PBEsol on HSE06 geometries run on hexagonal lanthanum oxide in P-3m1, complex of substitutional F on the O site and a vacant O site, charge -1, spin 1, on the O site with 6 La at a mean 2.73 Å and the O site with 4 La at a mean 2.39 Å, about Cs symmetry, nucleus: La with 6 O at 2.31 to 2.75 Å and 1 F at 2.93 Å, 3.71 Å from the atom with the most spin (remark: hardly checked against measurements for such a metal; the orbital term is left out, and may be large; the isotropic part lacks core polarization) finished: isotropic ¹³⁹La hyperfine coupling a = 64.9 MHz, axial ¹³⁹La hyperfine coupling b (A∥ = a + 2b) = 7.48 MHz
r2SCAN on HSE06 geometries run on HZO (HfZrO4) in Pc, complex of substitutional La on the Zr site and substitutional Y on the Hf site, polar orthorhombic phase, Hf and Zr in alternate (001) planes, charge -1, spin 1/2, about C1 symmetry, nucleus: La with 8 O at 2.27 to 2.84 Å, part of the defect, 2.33 Å from the atom with the most spin (remark: this charge is never the stable one; the isotropic part lacks core polarization) finished: isotropic ¹³⁹La hyperfine coupling a = 113 MHz, axial ¹³⁹La hyperfine coupling b (A∥ = a + 2b) = 52.9 MHz